Simulation summary

formula	symmetry	theory	result
CCoY	P4_2/mmc, tetragonal	a learned potential, quasi-harmonic to first order, on a structure that the potential relaxed and DFT didn't	MLIP-predicted CLTE at T = 300 K, averaged over the three axes 5.0 10⁻⁶/K; mean linear thermal expansion coefficient from 300 to 1000 K predicted by a machine-learning potential 6.0 10⁻⁶/K; thermodynamic Grüneisen parameter at 300 K computed with a machine-learned interatomic potential 0.94; constant-volume temperature derivative of pressure at 300 K from a machine-learned force field 2.06 MPa/K; axial thermal expansivity along a at T = 300 K using a machine-learned force field 2.1 10⁻⁶/K; linear thermal expansivity parallel to b at T = 300 K (machine-learned force field) 2.1 10⁻⁶/K
nickel disulfide	Fd-3m, cubic	a learned potential, quasi-harmonic to first order, on a structure that the potential relaxed and DFT didn't	MLIP-predicted CLTE at T = 300 K, averaged over the three axes 5.6 10⁻⁶/K; mean linear thermal expansion coefficient from 300 to 1000 K predicted by a machine-learning potential 6.3 10⁻⁶/K; thermodynamic Grüneisen parameter at 300 K computed with a machine-learned interatomic potential 0.48; constant-volume temperature derivative of pressure at 300 K from a machine-learned force field 1.03 MPa/K; axial thermal expansivity along a at T = 300 K using a machine-learned force field 5.6 10⁻⁶/K; linear thermal expansivity parallel to b at T = 300 K (machine-learned force field) 5.6 10⁻⁶/K
Ca2Cu3O5	Cmmm, orthorhombic	a learned potential, quasi-harmonic to first order, on a structure that the potential relaxed and DFT didn't	MLIP-predicted CLTE at T = 300 K, averaged over the three axes 12.2 10⁻⁶/K; thermodynamic Grüneisen parameter at 300 K computed with a machine-learned interatomic potential 1.41; constant-volume temperature derivative of pressure at 300 K from a machine-learned force field 4.04 MPa/K; axial thermal expansivity along a at T = 300 K using a machine-learned force field 6.5 10⁻⁶/K; linear thermal expansivity parallel to b at T = 300 K (machine-learned force field) 5.7 10⁻⁶/K; MLIP-predicted c-axis CTE at 300 K 24.2 10⁻⁶/K
Zn2CoMn9N12	Fmmm	a learned potential, quasi-harmonic to first order, on a structure that the potential relaxed and DFT didn't	MLIP-predicted CLTE at T = 300 K, averaged over the three axes 11.9 10⁻⁶/K; mean linear thermal expansion coefficient from 300 to 1000 K predicted by a machine-learning potential 13.8 10⁻⁶/K; thermodynamic Grüneisen parameter at 300 K computed with a machine-learned interatomic potential 1.90; constant-volume temperature derivative of pressure at 300 K from a machine-learned force field 6.98 MPa/K; axial thermal expansivity along a at T = 300 K using a machine-learned force field 12.4 10⁻⁶/K; linear thermal expansivity parallel to b at T = 300 K (machine-learned force field) 13.2 10⁻⁶/K
F3Ge5Li13Ni6O21	Cm, monoclinic	a learned potential, quasi-harmonic to first order, on a structure that the potential relaxed and DFT didn't	MLIP-predicted CLTE at T = 300 K, averaged over the three axes 14.5 10⁻⁶/K; mean linear thermal expansion coefficient from 300 to 1000 K predicted by a machine-learning potential 17.1 10⁻⁶/K; thermodynamic Grüneisen parameter at 300 K computed with a machine-learned interatomic potential 1.51; constant-volume temperature derivative of pressure at 300 K from a machine-learned force field 5.47 MPa/K
AgPd4Pm	F-43m, cubic	a learned potential, quasi-harmonic to first order, on a structure that the potential relaxed and DFT didn't	MLIP-predicted CLTE at T = 300 K, averaged over the three axes 11.7 10⁻⁶/K; mean linear thermal expansion coefficient from 300 to 1000 K predicted by a machine-learning potential 12.0 10⁻⁶/K; thermodynamic Grüneisen parameter at 300 K computed with a machine-learned interatomic potential 2.16; constant-volume temperature derivative of pressure at 300 K from a machine-learned force field 4.93 MPa/K; axial thermal expansivity along a at T = 300 K using a machine-learned force field 11.7 10⁻⁶/K; linear thermal expansivity parallel to b at T = 300 K (machine-learned force field) 11.7 10⁻⁶/K